Calculated properties

formula  system  theory  remark  base-10 logarithm of the uptake rate on W(110) relative to SiO2 at 150 °C  base-10 logarithm of the uptake rate on W(110) relative to SiO2 at 250 °C  base-10 logarithm of the uptake rate on W(110) relative to SiO2 at 350 °C
bare W(110) versus amorphous SiO2 with 4.1 OH per nm²  initial uptake of W(CO)6 with no inhibitor, precursor at 10 Pa  transition-state theory on optB88-vdW//r²SCAN+rVV10 (no better than guessing on published processes)  r2SCAN+rVV10 missed its lab check on sticking probabilities; first steps on ideal surfaces, not a film's selectivity; one patch of a glass that a learned potential made; the slab has a lower form; this approach missed its lab check on selectivity; uptake on W(110) may be too high  9.5  8.5  7.9